ScSbSe2Te, atomically thin sheet, both in-plane lattice constants changed by +2%
functional: PBEsol
elastic strain energy: 5.956 meV per atom
mean normal membrane stress (tension positive): 1.647 N/m

AuAgTe4 (P2/c), -0.75% uniaxial strain along [010]
functional: PBEsol
elastic strain energy: 0.128 meV per atom
uniaxial stress σ (positive in tension): -0.186 GPa

ordered Hf0.25Zr0.75S0.5Se1.5 (No. 6), -1.5% [010] uniaxial strain
functional: GFN1-xTB (tight binding)
remark: doubtful: it relaxed to a cell whose proportions differ from the given one's by over 8%
elastic strain energy: 1.205 meV per atom
uniaxial stress σ (positive in tension): -1.084 GPa

intermetallic TiTaW2Co12 (No. 38), -1.5% biaxial strain parallel to (001)
functional: PBEsol
remark: doubtful
elastic strain energy: 9.620 meV per atom

rock-salt lead telluride, +0.5% [001] uniaxial strain
functional: GFN1-xTB (tight binding)
elastic strain energy: 0.766 meV per atom
uniaxial stress σ (positive in tension): 1.560 GPa

VTiCN (R3m), +2.4% uniaxial strain along [0001], other dimensions held
functional: GFN1-xTB (tight binding)
elastic strain energy: 5.560 meV per atom
uniaxial stress σ (positive in tension): 7.968 GPa

ordered Si0.5Ge0.5 (No. 187), (10-10) in-plane biaxial strain of -1.5%, no out-of-plane cell relaxation
functional: r2SCAN
elastic strain energy: 7.164 meV per atom
mean in-plane stress σ∥ (positive = tensile): -3.522 GPa

ordered Zr0.5Ti4.5Ge3 (No. 38), -1.6% biaxial strain parallel to (010)
functional: PET-OMat-S (machine-learned potential)
elastic strain energy: 6.325 meV per atom
mean in-plane stress σ∥ (positive = tensile): -4.001 GPa

ordered In0.8Ga0.2Sb (No. 44), +2.4% [001] uniaxial strain
functional: PBE
elastic strain energy: 2.447 meV per atom
uniaxial stress σ (positive in tension): 0.961 GPa

ZrMoN2 (zirconium molybdenum nitride) (No. 164), -1.5% biaxial strain parallel to (11-20)
functional: PET-OMat-S (machine-learned potential)
elastic strain energy: 8.240 meV per atom
mean in-plane stress σ∥ (positive = tensile): -7.952 GPa

cubic potassium tantalate, +2.4% biaxial strain parallel to (111)
functional: MACE-MPA-0 (machine-learned potential)
elastic strain energy: 14.94 meV per atom
mean in-plane stress σ∥ (positive = tensile): 7.499 GPa

HfZrN2 (P-6m2), -3.6% biaxial strain in the (0001) plane
functional: PET-MAD-S 1.6 (machine-learned potential)
elastic strain energy: 53.89 meV per atom
mean in-plane stress σ∥ (positive = tensile): -22.49 GPa

Si3Ge2Sn (No. 156), (0001) in-plane biaxial strain of +1%, no out-of-plane cell relaxation
functional: LDA
elastic strain energy: 2.637 meV per atom
mean in-plane stress σ∥ (positive = tensile): 1.855 GPa

ordered In0.5Ga0.5S0.25Se0.75 (No. 156), uniaxially strained by +1.5% along [1-100], zero transverse strain
functional: PBE+D3(BJ)
elastic strain energy: 1.362 meV per atom
uniaxial stress σ (positive in tension): 1.104 GPa

NbP (I41md), -3% biaxial strain in the (001) plane
functional: r2SCAN
elastic strain energy: 35.39 meV per atom
mean in-plane stress σ∥ (positive = tensile): -12.10 GPa

B6N5P (No. 8), +1% biaxial strain parallel to (010)
functional: GFN1-xTB (tight binding)
elastic strain energy: 3.453 meV per atom
mean in-plane stress σ∥ (positive = tensile): 7.905 GPa

3R-molybdenum disulfide, +1% biaxial strain parallel to (0001)
functional: PET-MAD-S 1.6+D3(BJ) (machine-learned potential)
elastic strain energy: 3.338 meV per atom
mean in-plane stress σ∥ (positive = tensile): 2.893 GPa

TaMoN2 (tantalum molybdenum nitride) (No. 164), -0.8% biaxial strain parallel to (10-10)
functional: PET-OMAD-S (machine-learned potential)
elastic strain energy: 2.735 meV per atom
mean in-plane stress σ∥ (positive = tensile): -5.363 GPa

intermetallic Fe3Co2Ni7 (No. 115), -2.4% biaxial strain parallel to (001)
functional: MEAM (force field)
elastic strain energy: 12.15 meV per atom
mean in-plane stress σ∥ (positive = tensile): -7.513 GPa

Fe2PtPdNi4 (Pmmm), +2% biaxial strain in the (001) plane, other dimensions held
functional: EAM (force field)
elastic strain energy: 9.479 meV per atom
mean in-plane stress σ∥ (positive = tensile): 6.026 GPa

ordered Sc0.125Al0.875N (No. 8), under +3% shear between [100] and [001]
functional: PET-OMat-S (machine-learned potential)
elastic strain energy: 3.137 meV per atom
tangential stress: 3.060 GPa

Mg3PAs (No. 67), +1.2% [001] uniaxial strain
functional: PET-OMAD-S+D3(BJ) (machine-learned potential)
elastic strain energy: 0.895 meV per atom
uniaxial stress σ (positive in tension): 1.110 GPa

ordered In0.5Ga0.5Se (No. 164), (0001) in-plane biaxial strain of +2.4%, no out-of-plane cell relaxation
functional: PET-OMAD-S+D3(BJ) (machine-learned potential)
elastic strain energy: 9.067 meV per atom
mean in-plane stress σ∥ (positive = tensile): 2.283 GPa

titanium orthosilicate (TiSiO4) (No. 65), uniaxially strained by +4.5% along [001], zero transverse strain
functional: rigid-ion Morse (force field)
elastic strain energy: 25.31 meV per atom
uniaxial stress σ (positive in tension): 17.86 GPa